Simulation summary

Within LAK on r2SCAN geometries, the 4H polytype of SiC (P6₃mc) in which gallium occupies 1.56% of the silicon sites (7.6×10²⁰ dopants per cm³) (r2SCAN cell dimensions of the dopant-free crystal, periodic neutral dopants, h site 4-fold coordinated by C, local point group 3m, spin-orbit effects excluded) (remark: not checked against measurements; another form is close in energy, and other methods may prefer it) is found to have a dopant scattering potential for holes (rms matrix element times cell volume, between states 0.59 Å⁻¹ apart and 0.14 eV from the band edge) of 110 eV Å³.
Within r2SCAN+rVV10, the reaction AsH2C(CH3)3(g) → AsHC(CH3)3* + H* (dissociative adsorption) at the two atoms of one dimer (bare Si and bare Si) on (2×1)-reconstructed Si(001) slab with the remaining surface sites capped by Cl atoms (calculated in a cell of 2.36 square nanometers) is found to have a As-Si distance at the transition state (a bond that the reaction forms) of 2.44 Å, a H-Si distance at the transition state (a bond that the reaction forms) of 2.11 Å, a As-H distance at the transition state (a bond that the reaction breaks) of 1.64 Å and a lower bound on the transition state's imaginary frequency of 698 cm-1.
Within rev-vdW-DF2//r2SCAN+rVV10, Mo(NMe2)4 adsorbed on amorphous Si3N4 with 4.3 NH2 and 4.3 NH per nm² (adsorbed as the whole molecule, 0.86 per square nanometre) (remark: not checked against measurements; partly dissociated, with a bond stretched by over 18%; one small patch, and a learned potential made the glass; the surface is metastable, as it has a lower form; a bond of the surface opens) is found to have an adsorption energy (negative if bound) of -1.04 eV.
Within PBE0-D3(BJ)//ωB97X-D3(BJ), the gas-phase dissociative ionization e⁻ + WO2(OiPr)2 → WO2(OiPr)⁺ + OiPr + 2 e⁻ (remark: not checked against measurements) is found to have a thermochemical threshold energy at 0 K of 13.16 eV.